DFT results

Crystal, Space group, Case, Functional, Result
Mg2CuLiNa2Te4, "C2/m, #12", -, HSE06, calculated electronic band gap 2.74 eV
Ce3N4 (cerium nitride), "I-43d, #220", -, HSE06, mean atomic volume 14.2 Å^3/atom
LaReBeB3 (lanthanum rhenium beryllium boride), "Pbam, #55", (211) surface, r2SCAN, E_vac − EF 3.47 eV
BeAl2SnAs4 (beryllium aluminum tin arsenide), "I-4, #82", temperature: 1200, PET-MAD, thermal expansion anisotropy (α_max − α_min along the cell axes) from 300 K to 1200 K in MD with a universal potential 0.5 ×10⁻⁶ K⁻¹
Ta3HfAg3CaO12, "R3c, #161", (10-11) surface, r2SCAN, γ_surf 1.11 J m-2
ScInS2 (scandium indium sulfide), "C2/c, #15", -, r2SCAN, ρ 3.99 g/cc; formation energy with respect to competing phases 35 meV/atom; energy of cohesion 4.60 eV atom⁻¹
MgAl2Te4 (magnesium aluminum telluride), "I-4, #82", -, r²SCAN+rVV10, total magnetic moment per atom 0.00 μ_B/atom
BeCoAlO4 (beryllium cobalt aluminum oxide), "Pnma, #62", -, r2SCAN, modulus of elasticity in shear 157 GPa; E-modulus 388 GPa
Al2Tl2Cd2Ti9C5, "R3m, #160", -, r2SCAN, modulus of elasticity in shear 83 GPa; E-modulus 205 GPa
ZnSeCl, "P-1, #2", -, r²SCAN+rVV10, ρ 4.19 g/cc; energy of cohesion 2.77 eV atom⁻¹
La-U-Pt compound LaUPt2, "Pmmn, #59", -, r2SCAN, bulk elastic modulus 99 GPa
Sr7PbO8 (strontium lead oxide), "Fm-3m, #225", -, r2SCAN, modulus of elasticity in shear 57 GPa; E-modulus 142 GPa
Sn4ZnPt5Pd4Lu5, "I-4, #82", interstitial He (He_i), r2SCAN, net cell magnetic moment change ΔM for one added He atom 0.00 μ_B
MnAlB (manganese aluminum boride), "Cmcm, #63", -, r2SCAN, enthalpy of formation -0.30 eV atom⁻¹
Ca-Cu compound Ca6Cu23, "Fm-3m, #225", -, r2SCAN, total magnetic moment per atom 0.00 μ_B/atom
Cu2MgSiTe4, Pc, -, r²SCAN+rVV10, modulus of elasticity in shear 22 GPa; E-modulus 58 GPa
Th2SiC, "R-3m, #166", (10-11) surface, r²SCAN+rVV10, E_vac − EF 2.71 eV
Ni-Cu-Zn compound Ni4Cu7Zn, "P63, #173", (0001) surface, r2SCAN, non-dissociative H2 adsorption energy with the r2SCAN functional -0.49 eV
Ca15PdO32, "I4/mmm, #139", -, HSE06, calculated electronic band gap 2.07 eV
Hf2TeS3, "C2/m, #12", -, r²SCAN+rVV10, enthalpy of formation -1.58 eV atom⁻¹
YMoN3 (yttrium molybdenum nitride), "C2/c, #15", -, HSE06, calculated electronic band gap 2.98 eV
KPb4As3O12, "P63, #173", -, G0W0 with spin-orbit coupling, calculated electronic band gap 5.22 eV
BaSnSb2 (barium tin antimonide), "I4/mcm, #140", -, HSE06 with spin-orbit coupling, HSE06 band gap reduction due to spin-orbit coupling 0.00 eV
V2Ta3Si3B, "P63/mcm, #193", -, LDA, bulk elastic modulus 242 GPa